LDA run on ScCu3Ga2 (P63/mmc) finished: density of states within about 0.4 eV of the Fermi energy = 0.371 states/eV per atom
r2SCAN+rVV10+SOC run on LaCoGe3 (I4mm) finished: density of states within about 0.4 eV of the Fermi energy = 0.365 states/eV per atom
HSE06+D3 run on Mo4Se7S (R3m), sheet, 2 layers (remark: doubtful) finished: electron affinity = 3.67 eV
HISS run on Al5As3Sb2 (Imm2, #44), (010) facet, 10.4 Å film finished: theoretical min. direct gap = 1.800 eV
PET-OMAD-S (machine-learned potential) run on CaZr3N4 (P63/mmc, #194), zirconium-site titanium (site 2 of 2), 1 in 18 finished: substitution energy E_sub = 0.57 eV
r²SCAN run on Nb3WTe8, nanosheet (remark: doubtful: the cell and its end members may not have kept one structure) finished: enthalpy of mixing from the two-dimensional end members WTe2 and NbTe2 of the same structure type = 1.133 meV/atom
v2-sregTM run on AgAl7 (P4/mmm, #123), neutral aluminum monovacancy (site 1 of 4), 32-atom cell finished: density of states within about 0.4 eV of the Fermi energy = 0.382 states/eV per atom
MS-PBEl run on SnSi2Ge3 (P21, #4), tin-site aluminum, 1 in 4 (remark: doubtful: it includes the strain energy of another functional's geometry) finished: substitution energy E_sub = 0.11 eV
r2SCAN+D4 run on CaMg2Zn9 (C2/m, #12), (100) facet, 12.7 Å film finished: surface energy = 1.12 J/m2
HSE run on Rb2PbSnGeSe4 (Cm) finished: enthalpy of mixing ΔH_mix from the C2/m end members Rb2PbSn2Se4 and Rb2PbGe2Se4 = -3.156 meV/atom
MACE-MPA-0 (machine-learned potential) run on TiRu5Si4 (P4/mmm), (110) surface, 8.3 Å film finished: surface energy = 1.86 J/m2
PBEsol+DMFT run on antifluorite magnesium germanide (Fm-3m, #225), magnesium-site ruthenium, 1 in 32 finished: max. long-lived d moment (PM state) = 0.952 Bohr magnetons, maximum instantaneous local moment of a d shell = 1.657 Bohr magnetons
r²SCAN run on Y2MnGa3 (P63/mmc), (10-10) surface, 14.3 Å film finished: surface energy = 1.13 J/m2
GGA-PBEsol run on Sc6Si2C (Fm-3m), (111) surface, 5.0 Å film finished: density of states within about 0.2 eV of the Fermi energy = 1.340 states/eV per atom
r2SCAN0 run on BaTiO3 (Amm2) finished: theoretical widest band gap in the vicinity of the Fermi level = 4.795 eV, theoretical highest occupied to lowest unoccupied eigenvalue gap = 4.795 eV; vs experimental value: BaTiO3 (tetragonal, P4mm): band gap = 3.2 eV
GGA-PBEsol run on Ta3NbV2C3 (Cm, #8), neutral vanadium self-interstitial, 27-atom cell, from the pure elements finished: formation energy E_f = 4.09 eV